DFT results

1. SrMoAsO6 (space group P312), (2-1-12) surface, ending in O over O, O and SrMoAs: r2SCAN+U E_surf 0.45 J/m²
2. yttrium titanium arsenide (YTiAs) (space group P4/nmm, No. 129), (001)-oriented surface, outermost layer Y, subsurface As: r2SCAN E_surf 1.01 J/m²
3. Nb5N6 (space group P63/mcm), (10-12) surface, ending in N over Nb, N and Nb: r2SCAN E_surf 1.98 J/m²
4. Ca2Ir2Ge (space group C2/c), (110) surface, ending in Ca over Ir: r2SCAN E_surf 1.33 J/m²
5. orthorhombic CrVO4 (space group Cmcm), (112) surface, ending in 2 O over O: r2SCAN+U E_surf 1.04 J/m²
6. (100) Bi₇O₅F₁₁ surface (space group C2, No. 5), outermost layer F, subsurface BiF: r2SCAN E_surf 0.39 J/m²
7. Ag-Au-Zn compound AgAu₃Zn₂ (space group Cmmm, No. 65), (110)-oriented surface, outermost layer a half-occupied layer of Ag, subsurface Au: r2SCAN E_surf 0.94 J/m²
8. CePd2As2 (space group I4/mmm), (001) surface, ending in half a plane of Pd over As: r2SCAN E_surf 0.88 J/m²
9. (100) Ba₃GeO₅ surface (space group P4/ncc, No. 130), outermost layer Ba, subsurface O: r2SCAN E_surf 0.78 J/m²
10. Zr4SbAsP2 (space group P-6m2), (0001) surface, ending in half a plane of Sb over Zr: r2SCAN E_surf 1.65 J/m²
11. Ca3Cu2Zn2P4 (space group P-3m1), (0001) surface, ending in Zn over P: r2SCAN E_surf 0.58 J/m²
12. (112̄0) β-BaB₂O₄ surface, outermost layer O, subsurface O and 2 Ba: r2SCAN E_surf 0.72 J/m²
13. YMoN3 (space group C2/c), (110) surface, ending in half a plane of N over Y: r2SCAN E_surf 1.08 J/m²
14. (001) C₇H₁₄Ag₂N₄S₂ surface (space group P1̄, No. 2), outermost layer N, subsurface AgC: r2SCAN+rVV10 E_surf 0.35 J/m²
15. angelellite (Fe4O3(AsO4)2) (space group P-1), (1-11) surface, ending in O over FeO: r2SCAN+U E_surf 0.73 J/m²
16. (010) MnSc₂TeO₈ surface (space group Cmmm, No. 65), outermost layer 2 O, subsurface MnSc₂TeO₄: r2SCAN+U E_surf 0.73 J/m²
17. barium calcium iron fluoride (BaCaFeF₇) (space group P2/c, No. 13), (111)-oriented surface, outermost layer F, subsurface 3 F: r2SCAN+U E_surf 0.44 J/m²
18. (101̄1) 9R-BaRuO₃ surface (space group R3̄m, No. 166), outermost layer a half-occupied layer of BaO, subsurface Ba: r2SCAN E_surf 0.82 J/m²
19. strontium palladium germanide (SrPd₂Ge₂) (space group I4/mmm, No. 139), (001)-oriented surface, outermost layer a half-occupied layer of Sr, subsurface Ge: r2SCAN E_surf 1.00 J/m²
20. barium titanium arsenide (Ba₂TiAs₃) (space group Cmcm, No. 63), (201)-oriented surface, outermost layer Ba, subsurface As: r2SCAN+rVV10 E_surf 0.65 J/m²
21. Zr-Cr compound ZrCr₂ (space group I4₁/amd, No. 141), (101)-oriented surface, outermost layer a half-occupied layer of Cr, subsurface Zr: r2SCAN E_surf 2.21 J/m²
22. BiCoO(AsO₄) (space group P1̄, No. 2), (100)-oriented surface, outermost layer BiO, subsurface O: r2SCAN+U E_surf 0.47 J/m²
23. thallium palladium selenide (Tl₂PdSe₂) (space group Pbam, No. 55), (110)-oriented surface, outermost layer Tl, subsurface Se and Tl: r2SCAN+rVV10 E_surf 0.40 J/m²
24. Ba-Ni-Al compound BaNi₂Al₅ (space group Immm, No. 71), (011)-oriented surface, outermost layer a half-occupied layer of Ba, subsurface Al: r2SCAN E_surf 1.27 J/m²